crystal & system & functional & min. Hirshfeld spin on one S atom & maximum Hirshfeld spin population on a single S atom \\
\hline
gaseous S2F2⁻ & doublet, anion of: disulfur difluoride & ωB97X-D3(BJ) & 0.27 & 0.55 \\